| compound | space group | system | theory | remark | result |
|---|---|---|---|---|---|
| w-AlN:La with La at 16.7% of cation sites | - | (0001) thin film under -1% biaxial strain, one quasirandom Al$_{40}$La$_{8}$N$_{48}$ supercell | LDA | not checked against measurements | static permittivity perpendicular to c (at fixed strain) 11.62; static permittivity along c (at fixed strain) 13.59 |
| gas-phase reaction Mo(CO)5 + SiH3OH → MoH(OSiH3)(CO)5 | - | second reactant: a molecular model of a lone silanol, in its smallest model; surface modeled: silica | PBE0-D3(BJ)//ωB97X-D3(BJ) | not checked against measurements | reaction enthalpy at 298 K 11.8 kJ/mol |
| cubic indium oxide | - | Pd in an interstitial position (Pd$_{\mathrm{i}}$), chemical potentials referenced to the elemental phases | HSE06 | a lower state may be missing; a hybrid suits this metal reservoir poorly; not checked against measurements | formation energy with Fermi level at valence band top (charge 0) 3.70 eV |
| the gas-phase reaction MoF3 → MoF2 + F | - | - | PBE0-D3(BJ) | - | reaction enthalpy at 298 K 517.1 kJ/mol; reaction entropy at 298 K and 1 bar 138 J/(mol K) |
| gas-phase reaction MoOBr4 + H2 → Mo(O)HBr3 + HBr | - | - | ωB97M-V//PBE0-D3(BJ) | not checked against measurements | activation enthalpy at 298 K (one step, from separated reactants) 115.8 kJ/mol; Gibbs energy of activation at 298 K and 1 bar (one step, from separated reactants) 150 kJ/mol; Gibbs energy of activation at 500 K and 1 bar (one step, from separated reactants) 174 kJ/mol; Gibbs energy of activation at 700 K and 1 bar (one step, from separated reactants) 199 kJ/mol |
| a free-standing (100) film of 3 cation layers cut from body-centred tetragonal (P42/mnm) ZnO | - | indexed on a 5.5 × 5.5 × 3.3 Å cell, bare | r²SCAN+rVV10 | not checked against measurements | mean cation Bader charge in cation layer 1 (counted from the surface, mean of both faces) 1.25 e; mean cation Bader charge in cation layer 2 (counted from the surface, mean of both faces) 1.26 e |
| monoclinic hafnium tetrafluoride | - | - | rev-vdW-DF2 | has imaginary modes | shortest F-F distance 2.381 Å; shortest F-Hf distance 2.059 Å |
| bare C54-TiSi2(001) | - | tricarbonyl(trimethylenemethane)ruthenium adsorbed on a full inhibitor layer of butanal (bound by butanal → C4H7O* + H*; 3.8 per nm²), 1.57 nm² cell, gas at 10 Pa | transition-state theory on r²SCAN+rVV10 | not checked against measurements; the inhibitors move aside, over an unknown barrier; the slab has a lower form; with estimated vibrations | log10 of the equilibrium fractional coverage by the intact molecule, ignoring reactions (250 °C) -8.2 |
| NH$_{3}$ on GaN(0001) with 75% of top Ga sites capped by OH and 25% by H$_{2}$O | - | undissociated, 0.95 molecules/nm² | r²SCAN+rVV10 | the slab has an unscreened polarization field; the surface is metastable, as it has a lower form; at best metastable, as a reacted form is lower in r2SCAN+rVV10 | shortest hydrogen bond (O-H···N, from the surface's H to the acceptor) 1.66 Å; largest change in N-H bond length on adsorption 0.004 Å |
| A-lanthanum oxide | - | Ni dopant on a La site (NiLa), minimum-energy configuration at every charge state | DD-r²SCAN | the supercell may bias an open shell's anisotropy; not checked against measurements | slope of the formation energy with tensile biaxial strain in the (001) plane (charge 0) 198 meV/%; slope of the formation energy with tensile strain under uniaxial stress along [100] (charge 0, minimum over orientations) 37 meV/%; slope of the formation energy with tensile strain under uniaxial stress along [100] (charge 0, maximum over orientations) 39 meV/% |
| amorphous In-Ga oxide (In:Ga = 2:1) | - | O atom (neighbours In at 2.06 Å (which has 3 O), In at 2.14 Å (6 O), In at 2.18 Å (6 O); 3.71 Å from the defect) at an O vacancy (charge +1; the missing O was bonded to 4 In; nearest metals In at 2.1 Å, In at 2.2 Å, In at 2.3 Å, In at 2.7 Å and Ga at 3.6 Å) | r²SCAN | not checked against measurements; a learned potential made the glass; this form is never the stable one in HSE06 | isotropic ¹⁷O hyperfine coupling -25.5 MHz; principal ¹⁷O hyperfine value (smallest in size) -14.8 MHz; principal ¹⁷O hyperfine value (middle in size) -14.9 MHz; principal ¹⁷O hyperfine value (largest in size) -46.8 MHz |
| benzene adsorbed on amorphous Al2O3 with 7.2 OH per nm² | - | undissociated, 0.90 molecules/nm² | RPBE-D3//r²SCAN+rVV10 | not checked against measurements; one small patch, and a learned potential made the glass; the surface is metastable, as it has a lower form | adsorption energy (negative if bound) -0.71 eV |
| a bilayer of H-MoSTe (Te-Mo-S from the bottom) on WSe2 midway between AbA BaB and AbA CbC stacking | - | sites lettered from the bottom, anions in capitals, strained to a common lattice | r²SCAN+rVV10 | not checked against measurements | energy relative to AbA BaB stacking 28.04 meV per unit cell; interlayer spacing between the facing atomic planes 3.622 Å; electrostatic potential step (vacuum above minus below) -1451.2 mV |
| aqueous cleavage of the Si-As bond of Si(OH)3-AsH2 (a cluster model of arsenic-doped silicon) by HF2⁻ | - | associative attack at 1 molar etchant, with 3 more water molecules included explicitly | ωB97M-V/SMD//B3LYP-D4 | this method missed its lab check | gas-phase electronic part of the Gibbs energy barrier at 25 °C -56.7 kJ/mol; continuum solvation part of the Gibbs energy barrier at 25 °C 58.5 kJ/mol; zero-point part of the Gibbs energy barrier at 25 °C 9.0 kJ/mol; thermal enthalpy part of the Gibbs energy barrier at 25 °C 2.4 kJ/mol; entropic (-TΔS) part of the Gibbs energy barrier at 25 °C 45.0 kJ/mol |
| F⁻-mediated splitting of SiH$_{2}$(OH)-GeH$_{3}$ (SiGe model cluster) at its Si–Ge bond under aqueous conditions | - | associative attack at 1 molar etchant, with 3 more water molecules included explicitly | DLPNO-CCSD(T)/CBS//B3LYP-D4 plus ωB97M-V/SMD solvation | this method missed its lab check; the change with temperature is unreliable; rough, as its top isn't a saddle; ωB97M-V's barriers for Ge and SiGe are far above those from measured etch rates | log10 of the Eyring rate per bond in s⁻¹ (80 °C, 1 mol/L of etchant) 3.7 |
| *Al(CH$_{3}$)$_{2}$Br → *Al(CH$_{3}$)$_{2}$ + *Br on Al$_{3}$Ta(110) (Al-terminated) | - | - | r²SCAN+rVV10//rev-vdW-DF2 | this method puts whole depositions too far uphill | reaction energy (each species adsorbed separately) 0.46 eV |
| amorphous HfO2 with 6.7 OH per nm² | - | reaction O-H* + Hf(NMe2)4 → O-Hf(NMe2)3* + HNMe2 (Hf(NMe2)4 = tetrakis(dimethylamido)hafnium) at a full inhibitor layer of benzenethiol (bound by PhSH + OH* → C6H5S* + H2O; 4.2 per nm²), less one molecule per cell,, 1.19 nm² cell | HSE06-D3(BJ)//r²SCAN+rVV10 | not checked against measurements; a surface atom is drawn up, over an unknown barrier; one patch of a glass that a learned potential made; the separated products may be too high | reaction energy (from the separated reactants to the separated products) -0.04 eV |
| clean (2×2)-reconstructed AlN(000-1) with aluminum adatoms | - | reaction H2O(g) → OH* + H* (dissociative adsorption; OH goes to the Al adatom and H to the N rest atom) at an adatom and the nearest rest atom (bare Al and bare N), in-plane supercell area 1.00 nm² | HSE06-D3(BJ)//r²SCAN+rVV10 | r2SCAN+rVV10 missed its lab check on barriers | activation barrier (from the adsorbed state) 0.06 eV; transition-state energy (relative to the separated reactants) -1.43 eV; reverse barrier 2.37 eV; overall barrier (largest rise from any state to a later one) 0.06 eV |
| clean W(110) surface | - | reaction Hf(MeCp)2Me2 → Hf(MeCp)Me2* + MeCp* (Hf(MeCp)2Me2 = dimethylbis(methylcyclopentadienyl)hafnium), in-plane cell area 1.13 nm² | rev-vdW-DF2//r²SCAN+rVV10 | not checked against measurements; other bonds change too | reaction energy (from the separated reactants to the adsorbed products) -1.97 eV |
| a free-standing (100) film of 7 cation layers cut from tetragonal (P42/nmc) ZrO2 | - | indexed on a 3.6 × 3.6 × 5.2 Å cell, bare | one-shot HSE06 on r²SCAN+rVV10 orbitals and geometries | this method missed its lab check; the k-mesh can miss a band edge | ionisation energy (from the bulk band edge, mean of both faces) 6.85 eV |
| nitrogen incorporated at one Si lattice site 5.6 Å beneath the ZrSi$_{2}$(021) surface (Si-terminated) | - | axes c < a < b | r²SCAN+rVV10 on rescaled rev-vdW-DF2 geometries | the same calculation in rev-vdW-DF2 missed its lab check on pure metals | substitution energy (N taken from gaseous NH3 minus 3/2 H2, Si returned to solid Si) 2.43 eV |
| gallium arsenide | - | N dopant on an As site (NAs), minimum-energy configuration at every charge state | HSE06 | - | isotropic principal value of the elastic dipole (positive if it expands the crystal) (charge 0) -13.7 eV |
| cubic zinc telluride | F-43m | slip by 1/6[11-2] on the (111) plane, glide set, 2% biaxial tensile strain in the slip plane | r²SCAN | - | slip vector length 2.546 Å |
| reaction SnH(NH$_{2}$)(g) + e⁻ → Sn(NH$_{2}$)(g) + H⁻(g) | - | - | CCSD(T)//ωB97X-D3(BJ) | not checked against measurements | thermochemical threshold energy at 0 K 1.98 eV |